formula	space group	system	theory	remark	result
ordered Sn0.75Ge0.25O2	C2/m	-1.5% (001) biaxial strain	PBEsol	-	reciprocal of the direction-averaged inverse hole effective mass 1.843 m₀; strain energy per atom 4.717 meV per atom; average of the two in-plane principal stresses (tension taken as positive) -4.169 GPa
Li2AgCl3	Immm	+1.6% biaxial strain in the (100) plane	PBE	doubtful	reciprocal of the direction-averaged inverse hole effective mass 1.339 m₀
Ba3O2Se	I4/mmm	-	PBEsol	doubtful	reciprocal of the direction-averaged inverse hole effective mass 0.833 m₀
AlB7N8	Cm	pressurized to 1 GPa	GLLB-SC	doubtful	reciprocal of the direction-averaged inverse hole effective mass 1.176 m₀